Simulation summary

Cd₃ZnMg₂Se₆ (space group P1); GGA-PBEsol; polycrystalline longitudinal sound velocity: 3.894 km/s; transverse acoustic velocity vT in polycrystalline form: 1.828 km/s; Debye temperature ΘD from the average sound velocity: 205.7 K